| Compound | System | Functional | Remark | Difference in vacancy-mediated diffusion activation energy from Ta self-diffusion, taken as barrier difference less vacancy binding energy [eV] |
|---|---|---|---|---|
| substitutional Bi on the Ta site in amorphous Ta₄N | avg. over sites | r2SCAN meta-GGA | not checked against measurements; a learned potential made the glass; other atoms move most in some hops; some hops differ from the host atom's; only 2 sites gave a value; sites were chosen for an easy hop of the host's atom | -0.58 |